Computed values

hexagonal Ga₃PdRh₂Sc₃ [P6̄2m] was studied in PET-OMat-S (machine-learned potential), where its elastic stiffness c44 equals 55.74 GPa, its Poisson's ratio (Voigt–Reuss–Hill average) equals 0.341, its polycrystalline P-wave velocity equals 4.798 km/s, its isotropic aggregate VS equals 2.356 km/s and its θD^el equals 305.3 K.
Within SevenNet-0 (machine-learned potential), tetragonal Co₅Cr₂V [I4/mmm] is found to have an elastic stiffness c44 of 88.54 GPa, a frequency of the highest optical mode at Γ in the computed cell of 276.2 1/cm, a Poisson's ratio (Voigt–Reuss–Hill average) of 0.367, a polycrystalline P-wave velocity of 5.381 km/s, an isotropic aggregate VS of 2.467 km/s and a θD^el of 371.1 K.
Within PET-OMat-S (machine-learned potential), HfTiSi [P-62m] is found to have an elastic stiffness c44 of 96.87 GPa, a Poisson's ratio (Voigt–Reuss–Hill average) of 0.272, a polycrystalline P-wave velocity of 5.387 km/s, an isotropic aggregate VS of 3.017 km/s and a θD^el of 386.7 K.
Within GFN1-xTB (tight binding), rhombohedral GaAl₃P₃Bi [R3m] is found to have an elastic stiffness c44 of 22.35 GPa, a Poisson's ratio (Voigt–Reuss–Hill average) of 0.309, a polycrystalline P-wave velocity of 4.903 km/s, an isotropic aggregate VS of 2.579 km/s and a θD^el of 294.0 K.
rhombohedral ordered InP₀.₈As₀.₂ [R3̄m] was studied in PET-MAD-S 1.6 (machine-learned potential), where its elastic stiffness c44 equals 47.70 GPa, its Poisson's ratio (Voigt–Reuss–Hill average) equals 0.260, its polycrystalline P-wave velocity equals 4.636 km/s, its isotropic aggregate VS equals 2.640 km/s and its θD^el equals 315.8 K.
Within MACE-MPA-0 (machine-learned potential), tetragonal Ga₂Mo₂Ti [P4/mbm] is found to have an elastic stiffness c44 of 115.5 GPa, a Poisson's ratio (Voigt–Reuss–Hill average) of 0.314, a polycrystalline P-wave velocity of 6.115 km/s, an isotropic aggregate VS of 3.183 km/s and a θD^el of 426.3 K.
Within DFT (PBEsol), trigonal ordered Cs₀.₅Na₂.₅Bi [P3m1] is found to have an elastic stiffness c44 of 4.62 GPa, a Poisson's ratio (Voigt–Reuss–Hill average) of 0.263, a polycrystalline P-wave velocity of 2.409 km/s, an isotropic aggregate VS of 1.366 km/s and a θD^el of 136.6 K.
In3Al2P3Sb2 [R3m] was studied in PET-OMat-S+D3(BJ) (machine-learned potential), where its elastic stiffness c44 equals 23.15 GPa, its Poisson's ratio (Voigt–Reuss–Hill average) equals 0.302, its theoretical Vickers hardness (Hv, empirical model) equals 3.998 GPa, its polycrystalline P-wave velocity equals 4.521 km/s, its isotropic aggregate VS equals 2.409 km/s and its θD^el equals 267.9 K.
tetragonal InY₈Se₄ [I4/m] was studied in PET-OMat-S (machine-learned potential), where its elastic stiffness c44 equals 33.57 GPa, its Poisson's ratio (Voigt–Reuss–Hill average) equals 0.302, its polycrystalline P-wave velocity equals 4.144 km/s, its isotropic aggregate VS equals 2.205 km/s and its θD^el equals 242.9 K.
Within MACE-MPA-0 (machine-learned potential), MgCu4P2 [P42/mnm] is found to have an elastic stiffness c44 of 35.14 GPa, a Poisson's ratio (Voigt–Reuss–Hill average) of 0.355, a polycrystalline P-wave velocity of 5.037 km/s, an isotropic aggregate VS of 2.385 km/s and a θD^el of 332.9 K.
hexagonal FeV₃Nb₂ [P6₃/mmc] was studied in PET-OMat-S (machine-learned potential), where its elastic stiffness c44 equals 72.68 GPa, its Poisson's ratio (Voigt–Reuss–Hill average) equals 0.332, its polycrystalline P-wave velocity equals 6.138 km/s, its isotropic aggregate VS equals 3.082 km/s and its θD^el equals 419.7 K.
Within MACE-MPA-0 (machine-learned potential), tetragonal TlCd₂AgS₄ [I4̄2m] is found to have an elastic stiffness c44 of 20.11 GPa, a Poisson's ratio (Voigt–Reuss–Hill average) of 0.382, a polycrystalline P-wave velocity of 3.420 km/s, an isotropic aggregate VS of 1.496 km/s and a θD^el of 168.9 K.
Within EAM (force field), trigonal Ni₃Pd₂Co₃ [P3m1] is found to have an elastic stiffness c44 of 46.58 GPa and a Poisson's ratio (Voigt–Reuss–Hill average) of 0.344.
tetragonal AlZr₄As [P4/mcc] was studied in PET-OMAD-S (machine-learned potential), where its elastic stiffness c44 equals 79.37 GPa, its Poisson's ratio (Voigt–Reuss–Hill average) equals 0.242, its polycrystalline P-wave velocity equals 5.323 km/s, its isotropic aggregate VS equals 3.104 km/s and its θD^el equals 379.1 K.
Within MACE-MPA-0 (machine-learned potential), VMo [P4/nmm] is found to have an elastic stiffness c44 of 46.70 GPa, a Poisson's ratio (Voigt–Reuss–Hill average) of 0.375, a polycrystalline P-wave velocity of 6.504 km/s, an isotropic aggregate VS of 2.910 km/s and a θD^el of 399.1 K.
rhombohedral GaTi₆C [R3̄] was studied in PET-OMat-S (machine-learned potential), where its elastic stiffness c44 equals 48.49 GPa, its Poisson's ratio (Voigt–Reuss–Hill average) equals 0.320, its polycrystalline P-wave velocity equals 6.123 km/s, its isotropic aggregate VS equals 3.150 km/s and its θD^el equals 419.6 K.
cubic GaNiRuMg [F4̄3m] was studied in DFT (PBEsol), where its elastic stiffness c44 equals 99.10 GPa, its Poisson's ratio (Voigt–Reuss–Hill average) equals 0.288, its polycrystalline P-wave velocity equals 5.759 km/s, its isotropic aggregate VS equals 3.141 km/s and its θD^el equals 442.0 K.
KAgC2 [P4/mmm] was studied in MACE-MPA-0 (machine-learned potential), where its elastic stiffness c44 equals 8.12 GPa and its Poisson's ratio (Voigt–Reuss–Hill average) equals 0.280.
rhombohedral Zn₆Ir₂Mg [R3̄m] was studied in PET-OMat-S (machine-learned potential), where its elastic stiffness c44 equals 47.60 GPa, its Poisson's ratio (Voigt–Reuss–Hill average) equals 0.301, its polycrystalline P-wave velocity equals 4.500 km/s, its isotropic aggregate VS equals 2.400 km/s and its θD^el equals 327.6 K.
tetragonal ZrSc₄ [I4/m] was studied in PET-OMAD-S (machine-learned potential), where its elastic stiffness c44 equals 37.63 GPa, its Poisson's ratio (Voigt–Reuss–Hill average) equals 0.296, its polycrystalline P-wave velocity equals 4.910 km/s, its isotropic aggregate VS equals 2.644 km/s and its θD^el equals 308.8 K.
tetragonal CaBa₈ [I4/mmm] was studied in PET-MAD-S 1.6 (machine-learned potential), where its elastic stiffness c44 equals 9.32 GPa, its Poisson's ratio (Voigt–Reuss–Hill average) equals 0.256, its polycrystalline P-wave velocity equals 2.000 km/s, its isotropic aggregate VS equals 1.146 km/s and its θD^el equals 95.58 K.
Within EAM (force field), MoPt3Cu2 [P4/mmm] is found to have an elastic stiffness c44 of 74.26 GPa, a Poisson's ratio (Voigt–Reuss–Hill average) of 0.386, a polycrystalline P-wave velocity of 3.995 km/s, an isotropic aggregate VS of 1.724 km/s and a θD^el of 241.7 K.
Rh4Pt5 [I4/mmm] was studied in PET-MAD-S 1.6 (machine-learned potential), where its elastic stiffness c44 equals 106.5 GPa, its Poisson's ratio (Voigt–Reuss–Hill average) equals 0.329, its polycrystalline P-wave velocity equals 4.517 km/s, its isotropic aggregate VS equals 2.281 km/s and its θD^el equals 311.3 K.
Within PET-OMat-S (machine-learned potential), rhombohedral W₆V₇ [R3̄m] is found to have an elastic stiffness c44 of 80.52 GPa, a Poisson's ratio (Voigt–Reuss–Hill average) of 0.333, a polycrystalline P-wave velocity of 5.243 km/s, an isotropic aggregate VS of 2.625 km/s and a θD^el of 357.8 K.